Computed values

We ran PBEsol on HSE06 geometries on a substitutional cobalt impurity at the gallium site in monoclinic Ga2O3 (charge -1, spin 3/2, on the Ga site with 6 O at a mean 2.00 Å, about Cs symmetry, nucleus: Ga with 4 O at 1.84 Å, 3.26 Å from the atom with the most spin) and found that its ⁶⁹Ga quadrupole coupling constant is -19.2 MHz and its atomic spin population (Voronoi partitioning) is 0.002 electrons.
When the ligand transfer F* + Al(CH3)3 → CH3* + AlF(CH3)2, which hands CH3 to a top La atom (originally bonded to 9 F) on LaF3(0001) slab (lateral cell area of 1.33 nm²) is calculated with rev-vdW-DF2//r2SCAN+rVV10 (remark: r2SCAN+rVV10 missed its lab check on barriers; a higher saddle may lie on the way; a lower path may exist; the ligand ends on another atom), the largest cumulative energy rise from any state to a later one on the reaction and desorption pathway is 2.09 eV.
When the aqueous cleavage of the Si-O bond of Si(OH)3-OSi(OH)3 (a cluster model of SiO2) by H2PO4⁻ (3 further explicit waters, etchant at 1 mol/L, associative path) is calculated with ωB97M-V/SMD//B3LYP-D4 (remark: this method missed its lab check), the electronic complexation energy (reactant complex minus separated reactants) is -81.5 kJ/mol, the ΔE‡_el (separated reactants → TS1, Si-O bond formation) is -36.5 kJ/mol, the ΔE_elec of the intermediate (adduct) vs. separated reactants is -43.9 kJ/mol, the ΔE(TS2, Si–O cleavage + H transfer) vs. separated reactants is -16.1 kJ/mol and the product complex (PC) electronic energy relative to infinitely separated reactants is -73.6 kJ/mol.
We ran PBEsol ΔSCF on r2SCAN+rVV10 geometries on a surface N atom (bonded to 2 H and Si, and to Cl of the adsorbate; donating an H bond to N; 0.8 Å below the adsorbate-free surface's top heavy atom) beside intact adsorbed ClF3 on amorphous Si3N4 slab terminated by NH2 (4.3 nm⁻²) and NH (4.3 nm⁻²) (surface coverage 0.86 nm⁻²) (remark: its lab check passed, but had no case like this; one small patch, and a learned potential made the glass; the surface is metastable, as it has a lower form; at best metastable, as a reacted form is lower) and found that its binding energy Eb of the nitrogen 1s level with respect to the vacuum level of the surface without adsorbates (calibrated to one measured line) is 403.52 eV and its N 1s BE shift from the substrate signal is 2.36 eV.
When an ordered monolayer of the phosphonic acid C6H7O3P (R-PO(OH)2 → RPO3* + H2, R = phenyl) on bare Mo(110) (4.09 molecules per nm², 2 per cell) is calculated with rev-vdW-DF2 (remark: this kind of calculation missed its lab check; such tilts were far too large), the mean polar angle of the tail axes w.r.t. the surface normal is 5.5 deg.
We ran scalar-relativistic LDA on a two-atom system of uncharged In and Sn in free space (lowest potential curve found, separated-atom asymptote set to zero) (remark: not checked against measurements) and found that its pair interaction energy at an interatomic distance of 1.4 Å is 46.49 eV, its pair interaction energy at an interatomic distance of 1.5 Å is 29.75 eV, its pair interaction energy at an interatomic distance of 1.6 Å is 18.87 eV, its pair interaction energy at an interatomic distance of 1.8 Å is 6.915 eV, its pair interaction energy at an interatomic distance of 2 Å is 1.594 eV and its pair interaction energy at an interatomic distance of 2.2 Å is -0.716 eV.
When the ligand transfer F* + AlCl(CH3)2 → CH3* + AlFCl(CH3), which hands CH3 to the added Al atom (originally bonded to 5 F; already with 2 CH3 in place of as many F) on α-AlF3(01-12) plus one AlF3 unit (lateral cell area of 1.92 nm²) is calculated with r2SCAN+rVV10 (remark: this method missed its lab check on barriers; a higher saddle may lie on the way), the intrinsic barrier from the adsorbed state is 1.71 eV and the relative energy of the transition state, with the separated reactants as zero is -0.58 eV.
We ran DFT-r2SCAN on a Ga atom (neighbours O at 1.81, 1.82, 1.88 and 1.90 Å; nearest metal Zn at 3.01 Å; 2.41 Å from the defect) at interstitial H (charge +1; as a hydroxyl; nearest metals Ga at 2.4 Å, Zn at 2.7 Å, Zn at 2.9 Å, Zn at 2.9 Å and Ga at 3.1 Å) in low-density a-InGaZnO4 (ρ = 5.24 g/cm³) (remark: not checked against measurements; a learned potential made the glass; without the cell's charged background, about 0.2 eV higher per unit of positive charge; with the core hole its sign may differ) and found that its Ga 1s binding energy shift without final-state effects, relative to the Ga average in the defect-free film is 0.13 eV and its Ga 1s BE shift (initial state only, same atom, defective minus pristine) is 0.26 eV.
We ran rev-vdW-DF2 on Mo on S's site beside a vacancy of S across the layer in free-standing monolayer 2H-MoS2 (remark: not checked against measurements) and found that its pairing energy (energy cost of separating the pair) for neutral pair from neutral constituents is 0.19 eV.
When Rh substituting for W in amorphous W2C (averaged over sites) is calculated with RPBE on r2SCAN geometries (remark: not checked against measurements; a learned potential made the glass), the ΔE_sub, reference: bulk Rh, bulk W is -0.06 eV.
We ran DFT-r2SCAN on a Ga atom (bonded to 4 O; 3.32 Å from the defect) at an O vacancy holding one H (charge -1; as H on metal; the missing O was bonded to 3 Ga; nearest metals Ga at 1.5 Å, Ga at 1.7 Å, Ga at 1.9 Å, Ga at 3.3 Å and Ga at 3.5 Å) in a-Ga-Zn-O (cation ratio Ga:Zn = 5:1) (remark: such values missed their lab check; a learned potential made the glass; metals trap two of the electrons, and in HSE06 such forms are almost never as stable as charge +1) and found that its C_Q(⁷¹Ga) is 23.8 MHz and its EFG asymmetry parameter η is 0.36.
When Y–O bond cleavage in Y(OH)F(H2O)-OY(OH)2(H2O) (a cluster model of Y2O3) by H3PO4 in aqueous solution (3 added explicit waters, c(etchant) = 1 mol/L, via initial addition of the new group to the metal) is calculated with r2SCAN-D4/SMD//B3LYP-D4 (remark: this method missed its lab check; the vibrations don't confirm a saddle; the metal has fewer neighbors than in many solids, so may react far more easily than its film; the metal may hold too few waters; ωB97M-V's barriers on metals are below measured ones; forms with a further bridge, which can be much lower, were left out), the Gibbs free energy barrier at 25 °C (largest rise from the reactants or any preceding minimum) is 29.0 kJ/mol and the log10 of the Eyring rate constant per bond (s⁻¹) at 25 °C and 1 M etchant is 7.7.
We ran HSE06 on r2SCAN geometries on an H atom (neighbours Ga at 1.68 Å (which has 3 O), In at 2.13 Å (5 O); nearest O at 2.74 and 2.75 Å) at an O vacancy holding one H (charge 0; as H on metal; the missing O was bonded to 2 In, 1 Ga and 1 Zn; nearest metals Ga at 2.0 Å, In at 2.1 Å, In at 2.2 Å, Zn at 2.4 Å and In at 3.4 Å) in amorphous indium gallium zinc oxide with an atomic ratio of In:Ga:Zn = 5:1:3 (remark: not checked against measurements; a learned potential made the glass; this form is never the stable one in HSE06) and found that its ¹H isotropic hyperfine coupling constant is 78.5 MHz, its ¹H A-tensor principal value (smallest by absolute value) is 72.3 MHz, its ¹H A-tensor principal value (middle by absolute value) is 74.4 MHz and its principal value of A(¹H) with the largest magnitude is 88.9 MHz.
We ran harmonic transition-state theory on rev-vdW-DF2 on the loss of one H atom from adsorbed NCH2CHN to the Al/Ni-terminated NiAl(110) surface, leaving NCHCHN* and H* (remark: this method missed its lab check on barriers) and found that its log10 k_fwd (s⁻¹) at 200 °C is 4.7, its log10 k_fwd (s⁻¹) at 300 °C is 6.2, its log10 k_fwd (s⁻¹) at 400 °C is 7.3 and its log10 of the reverse reaction rate per site in s⁻¹ at unit coverages and 300 °C is 3.9.
We ran RPBE on r2SCAN geometries on silver in an interstitial position in Ta in Im-3m (remark: not checked against measurements) and found that its impurity formation energy of Ag with μ_Ag = E_bulk(Ag) is 5.22 eV.
We ran transition-state theory on RPBE//r2SCAN+rVV10 on the etch step (*O)2Si(OH)2 + H2O(g) + H2O(g) → (*O)Si(OH)3 + *OH + H2O(g) (H2O breaking the Si-O back bond, with a second H2O as the proton's relay; once the site has reacted with 1 H2O) on hydroxylated low-cristobalite SiO2(101) with 4.9 non-geminal silanols per nm² (lateral cell area of 1.63 nm²) (remark: r2SCAN+rVV10 missed its lab check on barriers; a higher saddle may lie on the way) and found that its log10 of the rate constant (s⁻¹) from the adsorbed state at 25 °C is -13.4, its log10 of the rate constant (s⁻¹) from the adsorbed state at 250 °C is -2.6 and its log10 of the rate constant (s⁻¹) from the adsorbed state at 600 °C is 3.1.
When TiCl(NH3)⁻(g) → TiCl⁻(g) + NH3(g) is calculated with ωB97M-V//ωB97X-D3(BJ) (remark: not checked against measurements; spin-contaminated), the fragmentation energy at 0 K is 0.55 eV.
We ran scalar-relativistic Hartree-Fock on a two-atom system of uncharged H and N in free space (energies in the center-of-mass system, collision at zero impact parameter, lowest state found) (remark: not checked against measurements) and found that its r_min at 1 eV is 0.741 angstrom, its r_min at 3 eV is 0.689 angstrom, its r_min at 10 eV is 0.585 angstrom, its r_min at 30 eV is 0.4544 angstrom, its r_min at 100 eV is 0.295 angstrom and its r_min at 300 eV is 0.1632 angstrom.
We ran DFT-r2SCAN on wurtzite GaN doped with 16.7% B on the cation sites (fully relaxed Ga40B8N48 supercell, one special quasi-random structure) (remark: not checked against measurements) and found that its lattice parameter a is 3.076 angstrom and its unit-cell dimension along the c axis is 5.052 angstrom.
When Pd adatom on a free-standing 1T-SnS2 monolayer containing a single top-layer S vacancy (saddle-point geometry for through-sheet diffusion) is calculated with r2SCAN+rVV10, the sheet deformation energy is 0.63 eV.
When the band of the antisymmetric Si-H stretch of SiH3 bonded to Si (2 modes per cell) at the reacting site after the step Si2H6(g) → Si2H5* + H* (at the two atoms of one dimer (bare Si and bare Ge)) on Si(001)-2×1 with all other surface sites capped by H (lateral cell size 2.4 nm²) is calculated with DFT-PBEsol (remark: the product may have lower forms), the harmonic band position averaged over modes with intensities as weights is 2147 1/cm.
We ran RPBE//rev-vdW-DF2 on the loss of one Cl atom from adsorbed AlCl3F to the Al/Ir-terminated IrAl(110) surface, leaving AlCl2F* and Cl* (remark: this method puts whole depositions too far uphill) and found that its reaction energy with each species adsorbed separately is -0.40 eV.
When a substitutional hydrogen impurity at the nitrogen site in AlN (q = -1, S = 1/2, H displaced into an interstitial-vacancy-like configuration, defect density 1e20 cm⁻³, without electron-phonon scattering, isotropic average) is calculated with r2SCAN + T-matrix and Boltzmann transport (remark: this method missed its lab check on dopants that give free carriers; the defect's scattering is probably a little low; leaves out scattering by the defect's spin or reorientation; the change in the bonds probably reaches beyond the atoms calculated), the 300 K lattice thermal conductivity with phonon MFPs boundary-limited to 20 nm is 26.2 W/m·K, the 300 K lattice thermal conductivity with phonon MFPs boundary-limited to 100 nm is 48.8 W/m·K and the 300 K lattice thermal conductivity with phonon MFPs boundary-limited to 1000 nm is 69.6 W/m·K.
When an O atom (neighbours Ga at 2.02 Å (which has 6 O), In at 2.17 Å (6 O), In at 2.19 Å (6 O), In at 2.22 Å (6 O)) in amorphous indium gallium zinc oxide with an atomic ratio of In:Ga:Zn = 3:1:2 (undefected host, quenched structure no. 3) is calculated with HSE06 ΔSCF on r2SCAN geometries (remark: not checked against measurements; a learned potential made the glass), the core-electron binding energy shift ΔCEBE of O 1s from the O mean in the defect-free film is -0.42 eV.